Computed values

Compound	System	Functional	Remark	Lower bound of the atomic layer deposition temperature window, scanned over 50–400 °C [°C]	ALD window upper limit (scan range 50–400 °C) [°C]
thermal ALD of MoSi2 on Si-terminated hexagonal MoSi2(10-11) from MoCl4, then SiH4, then H2	doses: 10 Pa for 2 s then 100 Pa for 10 s then 100 Pa for 10 s, with 5 s purges	a mean-field microkinetic model on rev-vdW-DF2 (worse than guessing on published processes)	this model missed its lab check; some by-products' volatility is assumed; saturation is unsure, as dense layers rebuild the surface; the precursor may go on decomposing, so the real window may end far lower; the film may be impure; a dose's limit may be the assumed depth at some temperatures	200	400
thermal ALD TiSi2 from TiBr4 + SiH4 + H2 (in that order) on Si/Ti-terminated C54-TiSi2(131), a < b < c convention	doses: 10 Pa for 2 s then 100 Pa for 10 s then 100 Pa for 10 s, with 5 s purges	a mean-field microkinetic model on rev-vdW-DF2 (worse than guessing on published processes)	this model missed its lab check; some by-products' volatility is assumed; saturation is unsure, as dense layers rebuild the surface; rests on which adsorbates are assumed to crowd each other; by-products leave only because the model's crowding weakens their binding	375	400